First-principles data

## ordered Hf$_{0.5}$Zr$_{0.5}$O$_{2}$ (Pc), substitutional S on the O site, polar orthorhombic phase, Hf and Zr in alternate (001) planes, charge -1, spin 1/2, on the O site with 1 Hf and 2 Zr at a mean 2.11 Å, about C1 symmetry, nucleus: Zr with 6 O at 2.10 to 2.38 Å and 1 S at 2.37 Å, with the most spin
HSE06 results
remark: hardly checked against measurements for such a metal; much of the isotropic part may be the PAW potential's error; the isotropic part is numerically unsure by about 3 MHz; the orbital term is left out, and may be large; the isotropic part lacks core polarization
A(⁹¹Zr) principal value (smallest in magnitude): 48.6 MHz
⁹¹Zr hyperfine interaction tensor eigenvalue of second-largest magnitude: 65.2 MHz
zirconium-91 principal hyperfine coupling (largest in magnitude): 90.7 MHz

## monoclinic ZrO2 (P21/c), Al on Zr's site next to La on Zr's site, charge -1, spin 1/2, about C1 symmetry, nucleus: Zr with 7 O at 2.02 to 2.34 Å, 3.62 Å from the atom with the most spin
HSE06 results
remark: this charge is never the stable one; the isotropic part is numerically unsure by about 3 MHz; the isotropic part lacks core polarization
A(⁹¹Zr) principal value (smallest in magnitude): 1.75 MHz
⁹¹Zr hyperfine interaction tensor eigenvalue of second-largest magnitude: 4.39 MHz
zirconium-91 principal hyperfine coupling (largest in magnitude): 4.82 MHz